DFT results

*RuO(CH2CHCHCH2) → *Ru(CH2CHCHCH2) + *O on Ru(10-15) predosed with oxygen to 8.9 atoms nm⁻², A = 1.35 nm² / rev-vdW-DF2 (remark: this method missed its lab check on clean surfaces' barriers; the layer rearranges into a higher form than its reference, and a lower one may exist; the search may have missed a lower arrangement of the layer; the clean surface was searched harder than the layer; it binds differently on the clean surface) / transition-state energy relative to that on the clean surface, both referenced to the gas phase: 3.26 eV
AlH(CH3)2(ads) → AlH(CH3)(ads) + CH3(ads) on Al3Ta(110) (Al termination, Br precoverage 7.2 nm⁻²), A = 1.4 nm² / rev-vdW-DF2 (remark: this method missed its lab check on clean surfaces' barriers; the layer has a lower arrangement that the search missed; the surface itself rearranges; counts from the reactant's rearranged layer; the top may be too high, as its layer is in a higher form than the reactant's; may include a further rebuilding of the surface; it binds differently on the clean surface) / transition-state energy relative to that on the clean surface, both referenced to the gas phase: 0.70 eV
reaction Ru(dmbd)(CO)3* → Ru(dmbd)(CO)2* + CO* on Al-terminated RuAl(100) precovered with 22.3 Ru per nm², 1.61 nm² cell, dmbd: 2,3-dimethylbutadiene / optB88-vdW//rev-vdW-DF2 (remark: the same calculation in rev-vdW-DF2 missed its lab check on clean surfaces' barriers; the search may have missed a lower arrangement of the layer; it binds differently on the clean surface) / transition-state energy relative to that on the clean surface, both referenced to the gas phase: -4.40 eV
HCOOH* dissociation to HCO* + OH* on Ir(211) with 1.6 acac/nm² preadsorbed, 1.82 nm² cell, acac: acetylacetonate / optB88-vdW//rev-vdW-DF2 (remark: the same calculation in rev-vdW-DF2 missed its lab check on clean surfaces' barriers; the layer has a lower arrangement that the search missed; counts from the reactant's rearranged layer; the top may be too high, as its layer is in a higher form than the reactant's; the search may have missed a lower arrangement of the layer; the clean surface's cell may differ in width) / transition-state energy relative to that on the clean surface, both referenced to the gas phase: 0.27 eV
reaction SiH3Cl* → SiH3* + Cl* on Si-terminated tetragonal MoSi2(112) precovered with 3.6 (Cp) per nm², A = 1.65 nm² / RPBE//rev-vdW-DF2 (remark: the barrier may be too high, as the path starts above the reactants' lowest state; the layer rearranges into a higher form than its reference, and a lower one may exist; the search may have missed a lower arrangement of the layer; the clean surface's cell may differ in width) / transition-state energy relative to that on the clean surface, both referenced to the gas phase: 1.44 eV
the reaction HCOOH* → HCOO* + H* on Mo(321) precovered with 1.2 C6H6 per nm², 1.67 nm² cell / optB88-vdW//rev-vdW-DF2 (remark: the same calculation in rev-vdW-DF2 missed its lab check on clean surfaces' barriers; the clean surface's cell may differ in width) / transition-state energy relative to that on the clean surface, both referenced to the gas phase: -0.24 eV
reaction Rh(acac)(CO)2* → Rh(acac)(CO)* + CO* on Rh(211) precovered with 7.3 CO per nm², 1.78 nm² cell, acac: acetylacetonate / RPBE//rev-vdW-DF2 (remark: it binds differently on the clean surface) / transition-state energy relative to that on the clean surface, both referenced to the gas phase: 3.19 eV
the reaction Cu(hfac)(vtms)* → Cu(CF3C(O)CC(CF3)O)(vtms)* + H* on Al-terminated θ-CuAl2(001) precovered with 13.7 H per nm², 1.83 nm² cell, hfac: hexafluoroacetylacetonate, vtms: vinyltrimethylsilane, SiC5H12 / r²SCAN+rVV10//rev-vdW-DF2 (remark: the same calculation in rev-vdW-DF2 missed its lab check on clean surfaces' barriers; the barrier may be far too high, as the path may not begin at the reactant's lowest pose; the surface itself rearranges; the layer rearranges into a higher form than its reference, and a lower one may exist; may include a further rebuilding of the surface; the clean surface was searched harder than the layer; it binds differently on the clean surface) / transition-state energy relative to that on the clean surface, both referenced to the gas phase: 2.50 eV
Ni(iPr-amd)2* → Ni(CH3CH(CH3)NC(CH3)NC(CH3)CH3)(iPr-amd)* + H* on Al/Ni-terminated NiAl(110) in the presence of 1.8 preadsorbed CH3CH(CH2)CH3 per nm², 1.64 nm² cell, iPr-amd: N,N'-diisopropylacetamidinate / optB88-vdW//rev-vdW-DF2 (remark: the same calculation in rev-vdW-DF2 missed its lab check on clean surfaces' barriers; the clean surface was searched harder than the layer; it binds differently on the clean surface) / transition-state energy relative to that on the clean surface, both referenced to the gas phase: 0.12 eV
reaction Ni(dmap)* → Ni* + dmap* on Ni/Si-terminated NiSi(111) precovered with 10.4 O per nm², 1.16 nm² cell, dmap: 1-dimethylamino-2-propoxide / rev-vdW-DF2 (remark: this method missed its lab check on clean surfaces' barriers; the layer has a lower arrangement that the search missed; the surface itself rearranges; the layer rearranges into a lower form than its reference; the search may have missed a lower arrangement of the layer; may include a further rebuilding of the surface; the clean surface was searched harder than the layer; only an estimate, as no saddle converged) / transition-state energy relative to that on the clean surface, both referenced to the gas phase: -0.45 eV
TaF5* → TaF4* + F* over Si-terminated TaSi2(10-12) in the presence of 3.9 N(CH3)2 per nm², A = 1.53 nm² / rev-vdW-DF2 (remark: this method missed its lab check on clean surfaces' barriers; the layer rearranges into a higher form than its reference, and a lower one may exist; it binds differently on the clean surface) / transition-state energy relative to that on the clean surface, both referenced to the gas phase: 1.11 eV
H transfer to the surface (SiH4* → SiH3* + H*) on the Si-terminated NiSi2(111) slab with a preadsorbed Ni layer of 13.0 atoms nm⁻², A = 1.15 nm² / optB88-vdW//rev-vdW-DF2 (remark: the same calculation in rev-vdW-DF2 missed its lab check on clean surfaces' barriers; it binds differently on the clean surface) / transition-state energy relative to that on the clean surface, both referenced to the gas phase: -1.87 eV
the reaction Ni(CH2CHCH2)2* → Ni(CH2CHCH2)(CH2CCH2)* + H* on Ni-terminated δ-Ni2Si(100) (axes b < a < c) precovered with 4.8 I per nm², 1.05 nm² cell / rev-vdW-DF2 (remark: this method missed its lab check on clean surfaces' barriers; the barrier may be too high, as the path starts above the reactants' lowest state; the layer rearranges into a higher form than its reference, and a lower one may exist; it binds differently on the clean surface) / transition-state energy relative to that on the clean surface, both referenced to the gas phase: 2.44 eV
step Al(CH3CH(CH2)CH3)3* ⟶ Al(CH3CH(CH2)CH3)2* + CH3CH(CH2)CH3* over Al/Sc-terminated Al3Sc(111) bearing 6.9 × 10¹⁴ Cl atoms cm⁻², A = 2.03 nm² / optB88-vdW//rev-vdW-DF2 (remark: the same calculation in rev-vdW-DF2 missed its lab check on clean surfaces' barriers; the layer rearranges into a higher form than its reference, and a lower one may exist; it binds differently on the clean surface) / transition-state energy relative to that on the clean surface, both referenced to the gas phase: 1.00 eV
reaction NbH3Cp2* → NbH2Cp2* + H* on Si-terminated NbSi2(10-12) precovered with 4.9 I per nm², A = 2.05 nm² / RPBE//rev-vdW-DF2 (remark: the surface itself rearranges; it binds differently on the clean surface) / transition-state energy relative to that on the clean surface, both referenced to the gas phase: 0.73 eV
SiH2I2* → SiHI2* + H* on Co/Si-terminated CoSi(100) with 4.3 preadsorbed PF3 per nm², A = 1.17 nm² / rev-vdW-DF2 (remark: this method missed its lab check on clean surfaces' barriers; it binds differently on the clean surface; the clean surface's value is doubtful) / transition-state energy relative to that on the clean surface, both referenced to the gas phase: 1.32 eV